| Formula | Space group | System | Method | γ_surf [J/m2] |
|---|---|---|---|---|
| Pd2Al | Pnma | (001)-oriented surface, top layer Pd, then Al | r2SCAN meta-GGA | 1.79 |
| Ti6Pt7Al16 | Fm-3m | (100) surface, ending in half a plane of Pt over Ti | r2SCAN meta-GGA | 1.92 |
| ScZr2Ni4Si4 | Immm | (121)-oriented surface, top layer Ni, then Si | r2SCAN meta-GGA | 1.84 |
| La5Ge2C2 | Pbam | (010)-oriented surface, top layer La, then Ge | r2SCAN meta-GGA | 0.92 |
| B1 aluminum nitride | - | (110)-oriented surface, top layer half a plane of AlN, then AlN | r2SCAN meta-GGA | 2.52 |
| Sr13Rh2 | P-1 | (111)-oriented surface, top layer Sr, then Sr, Sr, Sr, Sr, Sr and Rh | r2SCAN meta-GGA | 0.36 |
| YCo2Si | Cmcm | (001) surface, ending in YCo2Si over YCo2Si | r2SCAN meta-GGA | 1.98 |
| La2MoO6 | I-42m | (102)-oriented surface, top layer O (out of LaO), then La (out of LaO) and O | r2SCAN meta-GGA | 0.62 |